Computed values

r2SCAN predicts that MnTiHfBa<sub>3</sub>O<sub>9</sub> in P3m1 (remark: doubtful) has an electron effective mass of 0.81 m0.
PBEsol gives MnPt2Co3 in C2/m an E<sub>f</sub> of 0.0 eV/atom.
PBEsol gives Fe<sub>7</sub>W<sub>6</sub> mu phase (remark: doubtful) an E<sub>f</sub> of -0.1 eV/atom.
r2SCAN gives a sheet of TiSnTeS3 (on the lattice of ZrSnTeS3) a density of electronic states g(E) within roughly 0.2 eV on either side of the Fermi level of 0.203 states/eV per atom.